Computed values

CdZn5Se6 in C222, Fe substituting for Zn (site 1 of 3), 1 in 10 / r2SCAN / cell spin magnetic moment 4 Bohr magnetons / largest atomic spin magnetic moment 3.441 Bohr magnetons
CrMgRbF6 in P312, No. 149, K substituting for Rb, 25% K doping / AM05+U / cell spin magnetic moment 12 Bohr magnetons / largest atomic spin magnetic moment 2.960 Bohr magnetons
tetragonal Mg2CdHgTe4 in I-4, As_Te, 1/16 substitution / r²SCAN+D3(BJ) (remark: doubtful) / cell spin magnetic moment 0.307 Bohr magnetons / largest atomic spin magnetic moment 0.071 Bohr magnetons
monoclinic Ga4Al2N5P in Cm, C_P, 1/6 substitution / HSE06 (remark: doubtful: the k-mesh, or the interpolation on it, may be too coarse) / cell spin magnetic moment 1 Bohr magnetons / largest atomic spin magnetic moment 0.163 Bohr magnetons
monoclinic In2AlP3 in Pm, P_i[0], supercell of 24 atoms / PBEsol (remark: doubtful) / cell spin magnetic moment 0.111 Bohr magnetons / largest atomic spin magnetic moment 0.025 Bohr magnetons
monoclinic FrAsH in C2/m, V_H[0], supercell of 36 atoms / r2SCAN / cell spin magnetic moment 1 Bohr magnetons / largest atomic spin magnetic moment 0.236 Bohr magnetons
monoclinic Cd4Zn4Se7Te in Pm, Au_Zn (site 4 of 4), 1/8 substitution / HSE06 (remark: doubtful) / cell spin magnetic moment 0.500 Bohr magnetons / largest atomic spin magnetic moment 0.114 Bohr magnetons
rhombohedral SrLa2Ni9 in R-3m, Sr_La[0], supercell of 36 atoms / r2SCAN (remark: doubtful) / cell spin magnetic moment 6.03 Bohr magnetons
trigonal Cd2HgSSe2 in P3m1, As_Se (next to 1 Cd and 3 Hg), 1/8 substitution / optB88-vdW (remark: doubtful: the moment doesn't fit the electron count, so bands are partly filled on this k-mesh) / cell spin magnetic moment 0.555 Bohr magnetons / largest atomic spin magnetic moment 0.093 Bohr magnetons
PdBi2MnO6 in R3, Fe substituting for Mn, 1 in 4 / WC (remark: not the ground state; doubtful: the moment doesn't fit the electron count, so bands are partly filled on this k-mesh) / cell spin magnetic moment 10.33 Bohr magnetons / largest atomic spin magnetic moment 3.214 Bohr magnetons
Ag3NO3Se in R3c, Mn substituting for Ag, 1 in 12 / PBEsol (remark: doubtful: the moment doesn't fit the electron count, so bands are partly filled on this k-mesh) / cell spin magnetic moment 4.929 Bohr magnetons / largest atomic spin magnetic moment 3.955 Bohr magnetons
hexagonal WMoS3Se in P-6m2, substitutional vanadium on the W site (site 2 of 2), 1/6 substitution / PBEsol0 (remark: doubtful) / cell spin magnetic moment 0.500 Bohr magnetons / largest atomic spin magnetic moment 0.457 Bohr magnetons
hexagonal W3Se2Te4 in P-6m2, I_Se, 1/8 substitution / HSEsol (remark: doubtful) / cell spin magnetic moment 0.500 Bohr magnetons / largest atomic spin magnetic moment 0.181 Bohr magnetons
rhombohedral Mg5ZnO6 in R32, V_Mg[0] (site 1 of 2), supercell of 48 atoms / r2SCAN (remark: doubtful) / cell spin magnetic moment 0.000 Bohr magnetons
orthorhombic MgB4 in Pnma, Cr_Mg, 1/8 substitution / optB88-vdW+U (remark: doubtful: the moment doesn't fit the electron count, so bands are partly filled on this k-mesh) / cell spin magnetic moment 4.223 Bohr magnetons / largest atomic spin magnetic moment 3.974 Bohr magnetons
Ga4P3As in P2221, Ge substituting for As, 1 in 4 / LDA (remark: doubtful) / cell spin magnetic moment 0.000 Bohr magnetons / largest atomic spin magnetic moment 0.000 Bohr magnetons